DFT results

crystal; space group; case; theory; remark; result
W2SeTe3; P3m1; -1.2% uniaxial strain along [11-20]; rev-vdW-DF2; -; "cell length a 3.480 Å; c lattice constant 13.90 Å; mass density 9.514 g cm⁻³; mean nearest-neighbor separation 2.676 Å; shortest Se nearest-neighbour distance 2.567 Å; maximum first-shell bond length around selenium 2.575 Å"
AgCuTl2S4; I-4; -; PBEsol; doubtful; "second-order elastic constant C44 27.16 GPa; Poisson's ratio (Voigt–Reuss–Hill average) 0.367; longitudinal wave speed cL in a polycrystal 3.700 km s⁻¹; transverse wave speed cT in a polycrystalline solid 1.698 km s⁻¹; Debye temperature from elastic constants 199.4 K"